{"compound": "InBi2Te4", "space_group": "R3m, no. 160", "system": "R3m ordering, 30% unlike pairs", "method": "r²SCAN+D3(BJ)", "formation enthalpy [eV per atom]": -0.27}
{"compound": "Zr2CdC", "space_group": "P6_3/mmc, no. 194", "method": "r²SCAN+SOC", "formation enthalpy [eV per atom]": -0.66}